DFT results

NbWCN (P3m1), (11-20) surface, 5.8 Å film by DFT (PBEsol) => work function Φ 4.35 eV
monoclinic LaTaO₄, neutral V_Ta, 24-atom supercell, referenced to the pure elements by LAK (remark: doubtful: it includes the strain energy of another functional's geometry) => formation energy 15.14 eV
trigonal Al₂GaN₃ (P3m1, trigonal), Mg_Al (site 1 of 4), 1 out of 16 by r2SCAN meta-GGA => substitutional energy 3.43 eV
LiAlSi (P4/nmm), (001) surface, 13.2 Å film by r2SCAN+D3(BJ) => work function Φ 3.13 eV
monoclinic In₄TeSe₂S (Pm, monoclinic) by r2SCAN+D4 => hole effective mass mh* harmonically averaged over directions 0.278 m0, frequency of the highest optical mode at Γ in the computed cell 270.8 1/cm
monoclinic In₇P₅As₂ (Cm, monoclinic), neutral As_In (site 4 of 4), 28-atom supercell, referenced to the pure elements by DFT (PBEsol) => formation energy 1.81 eV
monoclinic Sb₄Se₃Te₃ (C2/m, monoclinic) by DFT (PBEsol) => formation energy -0.19 eV/atom
tetragonal Ta₄SeS (P4mm, tetragonal), 2D sheet, 2L by DFT-LDA => calculated Eg 0.00 eV